WRu₂ (space group P1̄, #2); HSE06; lowest optical phonon at the zone centre (negative if imaginary) 48.22 cm⁻¹